First-principles data

Calculations on the reaction Ru(CO)4* → Ru(CO)3* + CO* on Ru(0001) precovered with 7.9 O per nm² (1.02 nm² cell) with r²SCAN+rVV10//rev-vdW-DF2 (remark: the same calculation in rev-vdW-DF2 missed its lab check on clean surfaces' barriers; a ligand is bound by another atom than usual) yield an activation barrier from the adsorbed reactant of 0.21 eV. With RPBE//rev-vdW-DF2, we obtain for the reaction (CH3)2NNH2* → N(CH3)2* + NH2* on Rh(111) precovered with 3.0 PF3 per nm² (1.01 nm² cell) (remark: the layer rearranges into a higher form than its reference, and a lower one may exist) an activation barrier from the adsorbed reactant of 0.81 eV and an energy of the transition state less that on the clean surface, both relative to the gas of 0.43 eV. With rev-vdW-DF2, we obtain for the reaction CHCHC* → CHC* + CH* on Ir(211) precovered with 5.5 O per nm² (1.09 nm² cell) (remark: this method missed its lab check on clean surfaces' barriers) an activation barrier from the adsorbed reactant of 1.45 eV, a reverse activation barrier from the separately adsorbed products of 1.75 eV and an energy of the transition state less that on the clean surface, both relative to the gas of 0.79 eV. Calculations on the reaction HCOOH* → HCO* + OH* on Mo(321) precovered with 1.8 acac per nm² (1.67 nm² cell, acac: acetylacetonate) with optB88-vdW//rev-vdW-DF2 (remark: the same calculation in rev-vdW-DF2 missed its lab check on clean surfaces' barriers; the layer has a lower arrangement that the search missed) yield an activation barrier from the adsorbed reactant of 0.27 eV and a reverse activation barrier from the separately adsorbed products of 2.10 eV.